Cu6CmO8Cl (space group Fm-3m) by HSE06 => theoretical band gap 0.00 eV
Zr4HgS8 (space group R-3m) by r2SCAN+rVV10 => theoretical band gap 0.14 eV